pristine am-InGaZnO4 surface, C atom (in C9H17N2Zr; bonded to 3 H and N; one of 4 alike) of reacted ZrCp(NMe2)3 (split into C9H17N2Zr (on O and Zn) and C2H6N (on Ga)), coverage = 0.86/nm2 | HSE06 ΔSCF on r2SCAN+rVV10 geometries (remark: not checked against measurements; one small patch, and a learned potential made the glass; other products may be lower) | core-level C 1s binding-energy shift (relative to C bonded to 3 H and N in gaseous ZrCp(NMe2)3): 0.76 eV
amorphous Al2O3 film surface with an areal OH density of 7.2/nm², reaction O-H* + MoO2Cl2 → O-MoO2Cl* + HCl at a full inhibitor layer of 1,2,4-triazole (bound by triazole + OH* → C2H2N3* + H2O; 2.7 per nm²), in-plane cell area 1.11 nm² | r2SCAN+rVV10 (remark: not checked against measurements; one patch of a glass that a learned potential made; the slab has a lower form) | reaction energy (from the separated reactants to the adsorbed products): -0.64 eV | reaction energy (from the separated reactants to the separated products): -0.17 eV
freestanding anatase-phase (I41/amd) TiO2 nanosheet with (001) faces and 6 cation layers, 8 adsorbed H2O per face in a 2×2 cell (57 Å²) | PBEsol on r2SCAN+rVV10 geometries (remark: not checked against measurements; some molecules are loosely bound and turn easily; sensitive to the arrangement of H) | magnitude of the difference between its faces' vacuum levels: 0.00 eV
N on O's site in amorphous In-Ga-Zn oxide (In:Ga:Zn = 3:1:2), at an O site originally bonded to In at 2.03 Å, In at 2.05 Å, In at 2.08 Å, Fermi level at the conduction band minimum, against ½N2 and ½O2 | HISS (remark: a learned potential made the glass; not checked against measurements, and a related check on crystals missed; a single hole may be bound too weakly; one site in one model) | formation energy (charge 0): 4.73 eV
fourth transition state in the aqueous cleavage of the Si-O bond of SiF2-O in the ring SiF2O(SiH2O)4 (a cluster model of SiO2) by HF2⁻, 3 further explicit waters, etchant at 1 mol/L, associative path; at this point: Si-O breaks | ωB97M-V/SMD//B3LYP-D4 | Si-O Wiberg bond order (bond to the leaving group): 0.04 | intrinsic atomic orbital charge on the central Si: 2.03 e | intrinsic atomic orbital charge on the leaving O: -0.92 e
polar orthorhombic Hf0.5Zr0.5O2 (Pca2₁) with N on 3.12% of anion sites, charge-compensated by vacancies on 1.56% of O sites, σ = 0, Hf16Zr16O61N2 SQS (one configuration), homogeneous P reversal through P4_2/nmc | DFT (LDA) (remark: the same calculation in r2SCAN+rVV10 missed its lab check; real films switch at far lower fields) | intrinsic coercive field from the path's steepest slope (forward): 12.0 MV/cm | intrinsic coercive field from the path's steepest slope (backward): 8.7 MV/cm
gaseous Fe(PF3)3, name: tris(trifluorophosphine)iron | ωB97M-V//ωB97X-D3(BJ) (remark: not checked against measurements) | vertical ionization energy: 8.23 eV | adiabatic ionization energy: 6.83 eV | vertical electron affinity: 1.53 eV
monoclinic HfO2 in P21/c, interstitial C, charge +1, spin 1/2, about C1 symmetry, nucleus: C with 2 O at 1.41 to 1.42 Å and 2 Hf at 2.32 to 2.39 Å, part of the defect and with the most spin | DD-PBE0 on HSE06 geometries | isotropic ¹³C hyperfine coupling a: 119 MHz | axial ¹³C hyperfine coupling b (A∥ = a + 2b): 66.9 MHz | net spin on the atom (in its Voronoi cell): 0.608 electrons
bare TiN(100), reaction SiMe(NMe2)3 → C7H20N3Si* + H* (by C-H scission, on the surface's metal atoms; SiMe(NMe2)3 = tris(dimethylamino)(methyl)silane), 1.16 nm² cell | RPBE//r2SCAN+rVV10 (remark: r2SCAN+rVV10 missed its lab check on barriers) | activation barrier (from the adsorbed state): 1.82 eV | transition-state energy (relative to the separated reactants): 3.12 eV
the reaction Ru(chd)(CO)3* → Ru(chd)(CO)2* + CO* on Ru(0001) precovered with 3.8 NH per nm², 1.59 nm² cell, chd: 1,3-cyclohexadiene | RPBE//rev-vdW-DF2 | activation barrier from the adsorbed reactant: 0.01 eV | energy of the transition state relative to the gas-phase reactant: -0.53 eV | energy of the transition state less that on the clean surface, both relative to the gas: 0.52 eV
rutile-type TiO2 with 1 Sc on the Ti sublattice and 1 F on the O sublattice per 8-formula-unit cell, lowest-energy configuration found, zero stress, space group Imm2, ideal rutile axes a ≤ b | DFT-PBEsol (remark: the same calculation in PBEsol on the r2SCAN+rVV10 structure missed its lab check) | optical permittivity along a: 6.49 | optical permittivity along b: 6.49 | optical permittivity along c: 7.54
conversion of surface-bound SiH2OC(CH3)(CHC(CH3)(O)) to surface-bound SiHOC(CH3)(CHC(CH3)(O)) plus one H adatom on the silicon-terminated (011) face of IrSi (b the shortest axis, c the longest) | rev-vdW-DF2 (remark: not checked against measurements) | reaction energy (each species adsorbed separately): -0.23 eV
β-Si3N4(0001) surface terminated with 6.0 NH2 and 6.0 NH per nm², band of the symmetric N-H stretch of weakly hydrogen-bonded NH2 bonded to Hf and Si (one mode per cell) at the reacting site after the step N-HfCl3* + NH3 → N-HfCl2(NH2)* + HCl (earlier: HfCl4 binds at N-H and loses Cl as HCl), 1.5 nm² per periodic cell | r2SCAN+rVV10 (remark: the product may have lower forms) | mean length of the stretching bonds: 1.012 Å | Cartesian force constant between the bond's two atoms (along the bond): 41.3 eV/Å² | hydrogen-bond length from H to N: 2.37 Å
Al2O3 on Al0.25Ga0.75N(0001), O atom (bonded to 3 Al at 1.76 to 1.93 Å; 4.4 Å from the defect's centre; 1.4 Å into the amorphous Al2O3 from the interface at the N face (000-1) of Al0.25Ga0.75N) at an O vacancy (charge +2; 1.1 Å into the amorphous Al2O3 from the interface at the N face (000-1) of Al0.25Ga0.75N) in a stack | PBEsol ΔSCF on HSE06 geometries (remark: atoms' shifts narrowly missed their lab check; one small model of the interface; the glass has partly ordered; includes a wider rearrangement of the stack) | final-state (screening) part of the O 1s shift (relative to the same atom without the defect): 0.13 eV
zinc replacing one host atom in the outermost plane of the palladium (111) surface | BEEF-vdW on rescaled rev-vdW-DF2 geometries (remark: the same calculation in rev-vdW-DF2 missed its lab check on pure metals) | substitution energy (Zn taken from solid Zn, Pd returned to solid Pd): -1.50 eV | segregation energy (from the like site 4.5 Å deep, negative if this site is favored): -0.01 eV
2×1-reconstructed Si(100) with both atoms of each dimer terminated by one H apiece, reaction Si-H* + Ru(C6H6)(chd) → Si-Ru(C6H6)(chd·H)* (Ru(C6H6)(chd) = (benzene)(1,3-cyclohexadiene)ruthenium), A = 1.18 nm², P = 10 Pa | transition-state theory on optB88-vdW//r2SCAN+rVV10 (remark: r2SCAN+rVV10 missed its lab check on sticking probabilities; a lower path may exist; the product can fall back, so it assumes a further step that takes 1 s; with estimated vibrations) | log10 of the net rate per site in s⁻¹, ignoring competing reactions (150 °C): -10.2 | log10 of the net rate per site in s⁻¹, ignoring competing reactions (250 °C): -9.7 | log10 of the net rate per site in s⁻¹, ignoring competing reactions (350 °C): -10.5 | log10 of the net rate per site in s⁻¹, ignoring competing reactions (450 °C): -11.1
hexagonal close-packed zinc, Fuchs–Sondheimer p = 0, no grain-boundary scattering, averaged over orientations | RPBE + a Boltzmann size-effect model (remark: not checked against measurements) | square-wire resistivity at 295 K (5 nm wide): 27.3 μΩ cm | square-wire resistivity at 295 K (10 nm wide): 17.6 μΩ cm | square-wire resistivity at 295 K (20 nm wide): 12.7 μΩ cm | square-wire resistivity at 295 K (50 nm wide): 9.83 μΩ cm
hydroxylated monoclinic ZrO2(-111), with 4.5 bridging OH per nm², reacted XeF2 (split into Xe (with no bond to the surface) and 2 × F (on Zr)), coverage 0.75 per nm² | r2SCAN on r2SCAN+rVV10 geometries (remark: other products may be lower) | shift of the vacuum level by the adsorbate (relative to the adsorbate-free surface): 0.57 eV
Pt(CH3)2 + SiH2Cl2 → PtH(SiHCl2)(CH3)2 (gas phase, oxidative addition) | ωB97M-V//ωB97X-D3(BJ) (remark: this method missed its lab check on transition metals' reaction enthalpies; a species has a lower, rearranged form; the bond is only partly broken in the product) | reaction enthalpy at 298 K: -101.8 kJ/mol | Gibbs energy of reaction at 100 °C and 1 bar: -39.2 kJ/mol | Gibbs energy of reaction at 200 °C and 1 bar: -21.9 kJ/mol | Gibbs energy of reaction at 300 °C and 1 bar: -4.6 kJ/mol | Gibbs energy of reaction at 400 °C and 1 bar: 12.6 kJ/mol
hexagonal WAl5 in No. 182, (10-11) surface plane, outer planes as cut: Al/Al/Al/Al at depths of 0.0/0.3/0.6/1.0 Å, number 2 by rising energy of 3 such terminations, which differ deeper down | rev-vdW-DF2 (remark: not checked against measurements) | work function: 4.34 eV
a-SiO2 with 4.1 surface OH sites per nm², etch step (*O)2SiF2 + COF2(g) → (*O)SiF3 + *OCOF (COF2 breaking the Si-O back bond; once the site has reacted with 1 HF), at the Si atom initially bonded to two F (1.57, 1.58 Å) and two O (1.59, 1.61 Å), 1.61 Å bond cleaved, 1.45 nm² surface cell | transition-state theory on HSE06-D3(BJ)//r2SCAN+rVV10 with a ωB97M-V cluster correction (remark: r2SCAN+rVV10 missed its lab check on barriers; one patch of a glass that a learned potential made; one site of one small amorphous model; the surface is metastable, as it has a lower form) | log10 of the rate of crossing the barrier in s⁻¹ (from the gas at 1 Torr, per free site, 25 °C): -25.9 | log10 of the rate of crossing the barrier in s⁻¹ (from the gas at 1 Torr, per free site, 250 °C): -14.6 | log10 of the rate of crossing the barrier in s⁻¹ (from the gas at 1 Torr, per free site, 600 °C): -8.5 | log10 of the rate constant of crossing the barrier in s⁻¹ (from the adsorbed state, 25 °C): -22.9 | log10 of the rate constant of crossing the barrier in s⁻¹ (from the adsorbed state, 250 °C): -8.4 | log10 of the rate constant of crossing the barrier in s⁻¹ (from the adsorbed state, 600 °C): -0.6
Rh(acac)(cod) adsorbed on Rh(111) precovered with 1.3 acac per nm², 1.57 nm² cell, acac: acetylacetonate, cod: 1,5-cyclooctadiene | rev-vdW-DF2 | shortest bond from adsorbate Rh to surface Rh: 3.01 Å | shortest bond from adsorbate C to surface Rh: 2.16 Å | shortest bond from adsorbate O to surface Rh: 2.10 Å | longest C-C bond length within the adsorbate: 1.54 Å | longest Rh-O bond length within the adsorbate: 2.11 Å | longest C-O bond length within the adsorbate: 1.40 Å
gas-phase reaction Si(OtBu)4 + NH3 → Si(NH2)(OtBu)3 + tBuOH | transition-state theory on ωB97M-V//PBE0-D3(BJ) (remark: not checked against measurements; the barrier from the reactants' complex may be much higher) | log10 of the rate per molecule in s⁻¹ under 100 Pa of the co-reactant (200 °C): -16.3 | log10 of the rate per molecule in s⁻¹ under 100 Pa of the co-reactant (300 °C): -13.0 | log10 of the rate per molecule in s⁻¹ under 100 Pa of the co-reactant (400 °C): -10.6
3C-SiC in F-43m, W on Si's site, in its lowest form at each charge | DFT-HSE06 (remark: not checked against measurements) | isotropic principal value of the elastic dipole (positive if it expands the crystal) (charge +2, Fermi level at the valence band top): 8.0 eV
Fd-3m Ge_(1−x)Ga_x with x = 0.781% (3.4×10²⁰ substitutional Ga atoms per cm³), periodic array of neutral dopants, at the undoped r2SCAN lattice, conduction band edge taken at L | DFT-r2SCAN (remark: not checked against measurements) | change from spin-orbit coupling in the Fermi level's depth in the band (undoped host with as many holes in rigid bands): 0.088 eV
(10-10) face of GaN whose topmost Ga atoms each carry one NH2 and whose topmost N atoms each carry one H, band of the N-H stretch of weakly hydrogen-bonded NH bonded to three Ga (6 modes per cell), 1.0 nm² per periodic cell | r2SCAN+rVV10 (remark: rough for a hydrogen-bonded group) | anharmonic wavenumber (Morse estimate): 3156 cm-1
amorphous 2:1:1 indium-gallium-zinc oxide, O atom (bonded to 3 In and 1 Ga; 2.73 Å from the defect) at interstitial H (charge +1; as a hydroxyl; nearest metals Ga at 2.3 Å, In at 2.4 Å, Ga at 2.5 Å, Ga at 2.8 Å and In at 3.0 Å) | DFT-r2SCAN (remark: such values missed their lab check; a learned potential made the glass) | quadrupole coupling C_Q of ¹⁷O: -1.81 MHz | field-gradient asymmetry η: 0.60
orthorhombic nickel monosilicide in No. 62, (102) surface plane, outer planes as cut: Si/Ni/Si/Si at depths of 0.0/0.1/0.3/0.4 Å, axes: 5.2 × 3.4 × 5.6 Å | r2SCAN+rVV10//rev-vdW-DF2 (remark: not checked against measurements) | work function: 4.79 eV [observed: NiSi (Pnma): work function 4.7 eV]
Mg in place of one Ni atom 0.2 Å below the Al/Ni-terminated NiAl(110) surface, Mg relaxes off the site | RPBE on rescaled rev-vdW-DF2 geometries (remark: the same calculation in rev-vdW-DF2 missed its lab check on pure metals) | substitution energy (Mg taken from solid Mg, Ni returned to ferromagnetic solid Ni): 0.46 eV | segregation energy (from the like site 4.2 Å deep, negative if this site is favored): -1.57 eV
interstitial P in amorphous Ta4N5, geometry-optimized from the largest cavities, site average | PBEsol on r2SCAN geometries (remark: not checked against measurements; a learned potential made the glass) | solution energy (against bulk P): -0.63 eV
gaseous TaF3⁻, doublet, anion of: tantalum trifluoride | ωB97X-D3(BJ) | harmonic wavenumber (mode 1 of 6 in ascending order): 73 cm-1 | harmonic wavenumber (mode 2 of 6 in ascending order): 112 cm-1 | harmonic wavenumber (mode 3 of 6 in ascending order): 126 cm-1 | harmonic wavenumber (mode 4 of 6 in ascending order): 565 cm-1 | harmonic wavenumber (mode 5 of 6 in ascending order): 580 cm-1 | harmonic wavenumber (mode 6 of 6 in ascending order): 614 cm-1
gaseous PbCl3 | ωB97M-V//PBE0-D3(BJ) | ground-state spin multiplicity: 2